We ran hybrid DFT (HSE06) on a sheet of CdSb2SnS6 and found that its ionization potential is 6.09 eV. When a sheet of PbCl2 is calculated with DFT (LDA), the ionization potential is 7.32 eV. When a nanosheet of AlN (-0.8% in-plane biaxial strain) is calculated with hybrid DFT (HSE06), the ionization potential is 6.14 eV. When a sheet of SnS2 is calculated with TPSS, the ionization potential is 6.87 eV. When a nanosheet of GeI4Mg is calculated with PW91, the ionization potential is 5.81 eV. We ran DFT-PBEsol on a nanosheet of MoSSe (remark: doubtful) and found that its ionization potential is 6.04 eV. When a nanosheet of GaSe is calculated with DFT (LDA), the ionization potential is 6.04 eV. When a nanosheet of S2W (+4.5% uniaxial strain along the shortest lattice vector) is calculated with WC, the ionization potential is 5.70 eV. We ran DFT (LDA) on a nanosheet of MoTe2 (-2.4% in-plane biaxial strain) and found that its ionization potential is 4.97 eV. We ran SCAN on a nanosheet of GeO and found that its ionization potential is 5.99 eV. We ran RPBE on a sheet of Cd2In2O5 and found that its ionization potential is 7.59 eV. We ran DFT-PBEsol on a sheet of Mo2S3Se (+2.4% biaxial strain in its plane) (remark: doubtful) and found that its ionization potential is 5.89 eV. We ran DFT-PBEsol on a sheet of Sn2CO2 and found that its ionization potential is 7.18 eV. We ran HSEsol on a sheet of WMoS4 (remark: doubtful: the step to a band edge, which was taken from another method's bands, may not hold here) and found that its ionization potential is 6.14 eV. When a nanosheet of ordered W0.5Mo0.5Se2 is calculated with DFT (r2SCAN), the ionization potential is 5.40 eV. We ran DFT-PBEsol on a nanosheet of ordered Bi2Se0.5Te2.5 (+1.2% in-plane uniaxial strain perpendicular to the shortest lattice vector) and found that its ionization potential is 5.39 eV.